Calculated properties

orthorhombic potassium vanadium sulfide K3VS4 (space group Cmc21) was studied in r2SCAN+rVV10, where its ρ equals 2.26 g cm⁻³, its energy above the convex hull of competing phases equals 36 meV/atom and its E_coh per atom equals 3.86 eV per atom.